Task: estimate the DFT (r2SCAN) result for a (0001)-oriented Ni2In-type Zr2Al surface (outermost layer Zr, subsurface ZrAl and, on the other side, outermost layer ZrAl, subsurface Zr).
Answer: mean surface energy 1.94 J/m² and mean tensile surface stress averaged over directions 1.8 N/m

Task: estimate the DFT (r2SCAN) result for a (111)-oriented cubic YCr2Al20 surface (Fd-3m, No. 227) (outermost layer Y, subsurface 3 Al and, on the other side, outermost layer 3 Al, subsurface 3 Al and 6 Al).
Answer: mean surface energy 1.00 J/m² and mean tensile surface stress averaged over directions 2.3 N/m

Q: What does DFT (r2SCAN) give for the (311) surface of C15 LuRh2 (Fd-3m) (ending in Rh over Lu and, on the other side, ending in Lu over 3 Rh)?
A: The mean surface energy is 2.01 J/m² and the mean tensile surface stress averaged over directions is 2.4 N/m.

Task: estimate the DFT (r2SCAN) result for a (001)-oriented tetragonal LaSnO surface (P4/nmm, No. 129) (outermost layer Sn, subsurface Sn and, on the other side, outermost layer La, subsurface 2 O).
Answer: mean surface energy 1.11 J/m² and mean tensile surface stress averaged over directions -0.4 N/m

Task: estimate the DFT (r2SCAN) result for a (100)-oriented tetragonal TiRh4Ga3 surface (P4/mmm, No. 123) (outermost layer TiRh2Ga, subsurface Rh2Ga2 and, on the other side, outermost layer Rh2Ga2, subsurface TiRh2Ga).
Answer: mean surface energy 1.62 J/m² and mean tensile surface stress averaged over directions 5.4 N/m

Q: What does DFT (r2SCAN) give for the (001) surface of Ba2GdNbO6 (I4/m) (ending in O over 2 Ba and, on the other side, ending in GdNbO4 over O)?
A: The mean surface energy is 1.03 J/m², the filled surface states above valence top is 0.56 eV and the mean tensile surface stress averaged over directions is 1.4 N/m.

Task: estimate the DFT (r2SCAN) result for a (100)-oriented orthorhombic K2SrCu(NO2)6 surface (Fmmm, No. 69) (outermost layer N, subsurface K2O4 and, on the other side, outermost layer 2 O, subsurface SrCuN4O4).
Answer: mean surface energy 0.26 J/m² and mean tensile surface stress averaged over directions 0.8 N/m

Task: estimate the DFT (r2SCAN) result for a (101)-oriented tetragonal Mg2SnGeP4 surface (I-4, No. 82) (outermost layer half a layer of P, subsurface Mg, P and Sn and, on the other side, outermost layer half a layer of P, subsurface Mg).
Answer: mean surface energy 0.91 J/m², filled surface states above valence top 0.61 eV, empty surface states below conduction bottom 0.60 eV and mean tensile surface stress averaged over directions 1.4 N/m

Q: What does DFT (r2SCAN) give for the (110) surface of thiospinel CoRh2S4 (Fd-3m) (ending in CoRhS2 over S and, on the other side, ending in S over Rh)?
A: The mean surface energy is 1.14 J/m² and the mean tensile surface stress averaged over directions is 0.3 N/m.

Q: What does DFT (r2SCAN) give for the (101) surface of MgIr4ZnGa2 (P4/mmm) (ending in half a plane of Ir over 2 Ga and, on the other side, ending in half a plane of Ir over MgZn)?
A: The mean surface energy is 2.40 J/m² and the mean tensile surface stress averaged over directions is 2.6 N/m.

Task: estimate the DFT (r2SCAN) result for a (11-20)-oriented hexagonal Sc3Mg3Rh2 surface (P-62m, No. 189) (outermost layer half a layer of Sc, subsurface Sc and, on the other side, outermost layer half a layer of Sc, subsurface Mg).
Answer: mean surface energy 1.29 J/m² and mean tensile surface stress averaged over directions 0.4 N/m

Task: estimate the DFT (r2SCAN) result for the (103) surface of LaMnNiGe2 (I-4m2) (ending in half a plane of Mn over Ge and, on the other side, ending in half a plane of Mn over Ni).
Answer: mean surface energy 1.18 J/m² and mean tensile surface stress averaged over directions 1.5 N/m